Calculated properties

crystal  space group  case  theory  remark  substitution energy [eV]
orthorhombic CrO₃  Ama2  N_{O} (site 2 of 3), 1 in 24  PBE+D3(BJ)  -  4.22
monoclinic Hf₂Ta₃C₅  C2/m  S_{C} (next to 6 Hf), 1 in 15  DFT (PBEsol)  -  -0.05
orthorhombic CoNi₃Si₈  Cmmm  Mn_{Ni} (site 1 of 2), 1 in 6  SevenNet-0 (machine-learned potential)  -  0.04
monoclinic MgCd₄ZnSe₆  Pm  Te_{Se} (site 2 of 6), 1 in 12  PBEsol+D3(BJ)  doubtful: it includes the strain energy of another functional's geometry  0.66
trigonal Sc₂Ge₂Te₅  P-3m1  Sb_{Te} (next to 3 Sc), 1 in 20  rev-vdW-DF2  -  1.95
trigonal Cd₂SeTe  P3m1  Sb_{Se} (site 3 of 3), 1 in 9  r2SCAN meta-GGA  -  2.13
rutile-type RuO₂  -  P_{O}, 1 in 16  DFT (PBE)  doubtful: it includes the strain energy of another functional's geometry  3.25
trigonal WMoS₂Se₂  P3m1  Fe_{W}, 1 in 4  PET-OMat-S+D3(BJ) (machine-learned potential)  -  1.90
VNbC2  P-6m2  N substituting for C, 1 in 18  DFT (PBEsol)  -  -2.31
orthorhombic HfPN₃  Amm2  Si_{P}, 1 in 6  PET-OMat-S (machine-learned potential)  -  -0.36
SnC  P3m1  O substituting for C (site 1 of 3), 1 in 12  MACE-MPA-0 (machine-learned potential)  -  -2.70
wurtzite MgTe  P6₃mc  I_{Te}, 1 in 18  DFT (PBE)  doubtful: it includes the strain energy of another functional's geometry  1.52
orthorhombic Ta₂NbN₃  Amm2  Cl_{N} (next to 2 Nb and 4 Ta), 1 in 15  r2SCAN meta-GGA  -  5.58
orthorhombic GeSi₃O₈  Cmmm  Nb_{Ge}, 1 in 4  r2SCAN meta-GGA  -  -1.10
β-Ti3Au  Pm-3n  Pt substituting for Au, 1 in 8  r2SCAN meta-GGA  -  -1.22
orthorhombic SnPtSe₄  Imma  Fe_{Pt}, 1 in 4  r2SCAN meta-GGA  doubtful  1.23
cubic Laves phase HfNi₂  -  Pd_{Ni}, 1 in 16  MACE-MPA-0 (machine-learned potential)  -  0.03
tetragonal CaLi₂  I4₁/amd  Na_{Ca}, 1 in 8  DFT (PBEsol)  -  0.18
hexagonal TiAl₃C₃  P6₃/mmc  As_{C} (3-fold site), 1 in 18  PET-MAD-S 1.6 (machine-learned potential)  -  0.84
hexagonal SnMoSe₄  P-6m2  P_{Se} (next to 3 Mo), 1 in 16  r²SCAN+rVV10  doubtful: it includes the strain energy of another functional's geometry  1.13
orthorhombic TiNbB₂  Amm2  Mo_{Nb}, 1 in 7  BLYP  doubtful: it includes the strain energy of another functional's geometry  0.04
orthorhombic HfTi₃Si₈  C222  vanadium replacing Ti (site 2 of 2), 1 in 6  MACE-MPA-0 (machine-learned potential)  -  0.46
PbSnSSe  P3m1  As substituting for Se, 1 in 9  PET-OMat-S (machine-learned potential)  doubtful: it includes the strain energy of another functional's geometry  1.20
rhombohedral PbSnSTe  R3m  As_{Te}, 1 in 7  DFT (PBEsol)  doubtful  0.71
hexagonal BaAgBi  P6₃/mmc  Sr_{Ba}, 1 in 8  PBE+D3(BJ)  doubtful: it includes the strain energy of another functional's geometry  0.18
Bi3SbSe3Te3  P1  Sn substituting for Bi (site 1 of 3), 1 in 9  r²SCAN+D3(BJ)  -  0.26
W2S3Se  P-3m1  As substituting for Se, 1 in 6  MACE-MPA-0+D3(BJ) (machine-learned potential)  -  1.09
B20 NiSi  P213  Pt substituting for Ni, 1 in 16  optB86b-vdW  doubtful: it includes the strain energy of another functional's geometry  0.38
cubic Rb₂KGaF₆  -  Cs_{K}, 1 in 4  MACE-MPA-0 (machine-learned potential)  -  1.00
trigonal YScAlN₃  P3m1  S_{N} (next to 3 Sc and 3 Y), 1 in 12  MACE-MPA-0+D3(BJ) (machine-learned potential)  -  0.96
orthorhombic SiGe  I2₁2₁2₁  Sb_{Si} (site 2 of 2), 1 in 16  r2SCAN meta-GGA  -  1.09
Ge2Si3  C2/m  Ga substituting for Si (next to 4 Ge), 1 in 18  DFT (PBE)  doubtful: it includes the strain energy of another functional's geometry  0.19